Simulation summary

Compound, Symmetry, Case, Theory, Remark, Principal ¹⁴N hyperfine value (smallest in size) [MHz], Principal ¹⁴N hyperfine value (middle in size) [MHz], Principal ¹⁴N hyperfine value (largest in size) [MHz], Core-polarization part of the isotropic ¹⁴N hyperfine coupling [MHz]
β-Si3N4, P63/m, "Si on N's site, charge 0, spin 1/2, on the N site with 3 Si at a mean 1.73 Å, about C3h symmetry, nucleus: N with 3 Si at 1.73 Å, 5.78 Å from the atom with the most spin, mean of 2 alike", HSE, this charge is never the stable one, 0.33, 0.33, 1.00, -0.18